Calculated properties

- indium gallium zinc oxide in R3m, biaxial ε$_∥$ = -1.6%, (0001) plane: HSEsol calculated band-gap energy 2.70 eV [experimental value: unstrained InGaZnO4 (phase not stated): band gap = 3.4 eV]
- VHfTaC$_3$ (vanadium hafnium tantalum carbide) in P$\bar{3}$m1, uniaxially strained by +0.8% along [0001]: rVV10 calculated band-gap energy 0.00 eV
- YLuTa$_2$O$_8$ (yttrium lutetium tantalum oxide) in P2, biaxial ε$_∥$ = +1%, (001) plane: PBE calculated band-gap energy 4.01 eV
- SrHgPBr in Pmm2, uniaxially strained by +1% along [010]: r2SCAN+D3(BJ) calculated band-gap energy 0.67 eV
- MgHg3Ge2Se8 in C2, +0.8% biaxial strain in the (001) plane: HSE06 calculated band-gap energy 1.29 eV
- In3GaSe2S2 in P3m1: GW (G₀W₀@PBE) calculated band-gap energy 1.30 eV
- Pb$_2$HfSnO$_6$ (lead hafnium tin oxide) in I4mm, P = 4 GPa: mBJ calculated band-gap energy 3.54 eV
- VWN$_2$Se$_2$ in P4/mmm: r2SCAN calculated band-gap energy 0.00 eV
- Ba3Zr2O7 in I4/mmm: PBEsol calculated band-gap energy 3.11 eV
- CdZnGe$_2$O$_6$ in R3: r2SCAN calculated band-gap energy 2.64 eV
- WMo$_2$S$_6$ (tungsten molybdenum sulfide) in Cm, uniaxially strained by +1.5% along [010]: LDA calculated band-gap energy 0.72 eV
- In3AlN4 in P3m1: HSE06@PBE calculated band-gap energy 1.20 eV
- In$_2$YAlN$_4$ (indium yttrium aluminum nitride) in Pm: PBE calculated band-gap energy 0.66 eV
- bcc caesium, biaxial ε$_∥$ = +3%, (111) plane: r2SCAN calculated band-gap energy 0.00 eV [experimental value: unstrained Cs (bcc, Im-3m): band gap = 0 eV (a metal, no gap)]
- R-Nb2O5 in C2/m, -1% uniaxial strain along [100]: PW91 calculated band-gap energy 2.14 eV [experimental value: unstrained Nb2O5 (amorphous): band gap = 3.4 eV]
- Y$_4$Sc$_3$InN$_8$ (yttrium scandium indium nitride) in P2/m: HSEsol calculated band-gap energy 1.33 eV
- AgAuS in Pnma: PBEsol calculated band-gap energy 0.89 eV
- HfGe3O8 in P-42m: HSE06 calculated band-gap energy 3.51 eV
- GaAlN$_2$ (gallium aluminum nitride) in Cm: RPBE calculated band-gap energy 2.87 eV
- elemental thallium in Im$\bar{3}$m: r2SCAN calculated band-gap energy 0.00 eV [experimental value: Tl (P63/mmc): band gap = 0 eV (a metal, no gap)]
- Na$_3$BrI$_2$ in P$\bar{3}$m1, (0001) in-plane biaxial strain of +3%, no out-of-plane cell relaxation: PBEsol calculated band-gap energy 3.30 eV
- Bi2S3, sheet: WC calculated band-gap energy 1.00 eV
- Ca4Nb2O9 in P-3m1: r2SCAN calculated band-gap energy 3.53 eV
- Cd$_2$SSe in Cm, biaxial ε$_∥$ = -0.5%, (100) plane: PBE0 calculated band-gap energy 2.37 eV